Formula & Symmetry & System & Theory & E_form [eV/atom] \\
\hline
LaYMgO4 & P21/c & - & DFT (r2SCAN) & -3.46 \\
ordered BaTe0.5Se0.5 & R-3m & - & r2SCAN+rVV10 & -2.24 \\
Ti3Ni3As & P1 & no spin & DFT (r2SCAN) & -0.55 \\
PbPaTe & I4/mmm & - & r2SCAN+rVV10 & -0.65 \\
Nd2NiPtO6 & P21/c & - & DFT (r2SCAN) & -2.34 \\
Al2MoO5 & C2/c & - & DFT (r2SCAN) & -2.82 \\
K2Co3(P2O7)2·2H2O & P21/c & - & r2SCAN+U & -2.05 \\
Y2Co3Ru & R-3m & - & DFT (r2SCAN) & -0.17 \\